Simulation summary

LAK on r2SCAN geometries predicts that an In atom (bonded to 6 O; to 5 O without the defect; 2.86 Å from the defect) at interstitial H (charge -1; as a hydroxyl; nearest metals Ga at 2.5 Å, In at 2.7 Å, In at 2.9 Å, In at 2.9 Å and In at 2.9 Å) in amorphous oxide with a metal composition of In:Ga:Zn = 10:1:1 (remark: such values missed their lab check, which had only other elements; a learned potential made the glass; metals trap two of the electrons, and in HSE06 such forms are almost never as stable as charge +1) has a ¹¹⁵In quadrupolar coupling constant C_Q of -205 MHz.